DFT results

| Compound | Symmetry | System | experimental value | Functional | ΔH$_{f}$ [eV/atom] |
|---|---|---|---|---|---|
| ordered Ba0.5Ca0.5ZrO3 | Imm2, No. 44 | - | - | r2SCAN | -3.55 |
| Os$_{2}$Bi$_{2}$O$_{7}$ pyrochlore | - | - | - | r2SCAN | -1.14 |
| wurtzite ZnSe | P63mc | - | ZnSe (F-43m): formation enthalpy = -163 kJ/mol (298 K) | r2SCAN | -0.85 |
| Cu$_{2}$La$_{3}$ | R$\bar{3}$ | - | - | r2SCAN | -0.08 |
| W$_{2}$O$_{5}$ | P2/m | - | W2O5 (phase not stated): formation enthalpy = -1402.6 kJ/mol (298 K) | r2SCAN | -2.23 |
| Ni$_{4}$Dy$_{3}$Gd | Pm | - | - | r2SCAN | -0.40 |
| Tl$_{3}$NaSe$_{4}$ | P2/c | - | - | r²SCAN+rVV10 | -0.51 |
| Mn$_{2}$BaP$_{2}$ | I4/mmm | - | - | r2SCAN | -1.05 |
| Ca2Pd2Bi | Immm | - | - | r²SCAN+rVV10 | -0.78 |
| ScCuBa$_{2}$O$_{4}$ | P4/mmm | - | - | r2SCAN | -2.80 |
| TeSeO$_{4}$ | Cc | - | - | r²SCAN+rVV10 | -0.96 |
| PrNiSi2 | Cmcm | - | - | r2SCAN | -0.83 |
| double perovskite BiYBa$_{2}$O$_{6}$ | Fm$\bar{3}$m | - | - | r2SCAN | -2.67 |
| La$_{4}$N$_{3}$S | R$\bar{3}$m | - | - | HSE06 | -1.64 |
| GdNa$_{3}$I$_{3}$Br$_{3}$ | R3 | - | - | r²SCAN+rVV10 | -1.70 |
| CoHg$_{11}$Mg$_{4}$S$_{16}$ | I$\bar{4}$2m | - | - | r²SCAN+rVV10 | -0.56 |
| Cs$_{2}$Te$_{2}$ | Pbam | - | - | r2SCAN | -1.08 |
| Zr4PdCu3 | Cm | - | - | r2SCAN | -0.27 |
| RbAg7Mg16Al8Te32 | I-42m | - | - | HSEsol | -0.74 |
| NiTlS | P4/nmm | - | - | r²SCAN+rVV10 | -0.30 |
| TaMn$_{7}$Na$_{32}$O$_{32}$ | P1 | - | - | r²SCAN+U | -1.80 |
| Mg4Cd11ZnTe16 | I-42m | - | - | HSEsol | -0.66 |
| LuSr$_{11}$Ba$_{24}$O$_{36}$ | Pmmm | - | - | r²SCAN0 | -2.80 |
| Ti3Tc2Ga intermetallic | P4/mmm | - | - | r2SCAN | -0.62 |
| PtSO$_{4}$ | C2/c | - | - | r2SCAN | -0.96 |
| Li3CrV2O6 | C2/m | - | - | r²SCAN+U+rVV10 | -2.46 |
| ZrHf$_{2}$GeO$_{8}$ | I$\bar{4}$2m | - | - | HSE06 | -3.14 |
| Hf$_{36}$Ge$_{12}$N$_{12}$Cl | Pm | spin-unpolarized | - | r2SCAN | -1.16 |
| CuHfSiAs | P4/nmm | - | - | r2SCAN | -0.59 |
| perovskite RuYO$_{3}$ | - | - | - | HSE06 | -2.36 |
| Co(H$_{2}$PO$_{2}$)Cl·H$_{2}$O | Pbca | - | - | r²SCAN+rVV10 | -1.13 |
| Pt$_{5}$TaTi$_{2}$ | P4/mmm | - | - | r2SCAN | -0.85 |